Calculated properties

Formula, Symmetry, Method, B0 [GPa]
Ga1 Hf1 Ir1 Ni1, "I-4m2, No. 119", DFT (r2SCAN), 201
CaCrTeO6, P-31c, DFT (r2SCAN), 113
ZrAuZnGa, Pmmm, DFT (r2SCAN), 124
Y4Co4In, C2/m, DFT (r2SCAN), 75
As3 P1 S3 Y8, "R-3m, No. 166", DFT (r2SCAN), 80
Eu1 Pt1 Sb1, "Pnma, No. 62", DFT (r2SCAN), 91
Rh1 Ta5, "Cmmm, No. 65", DFT (r2SCAN), 221
As1 Cu2 Fe1 O6, "P1, No. 1", r2SCAN+U, 181